Simulation summary

Formula & Symmetry & System & Theory & Calculated electronic band gap [eV] \\
\hline
CuHf2Pd (110) & P4/mmm & 6.9 Å film & HISS & 0.00 \\
GaHgITe & P3m1 & - & mBEEF & 1.16 \\
MnFeGe & Pnma & - & DFT (PBEsol) & 0.00 \\
Pt2Se10Ta2Ti & Cm & freestanding sheet, 1 layer & HSE06+D3(BJ) & 0.00 \\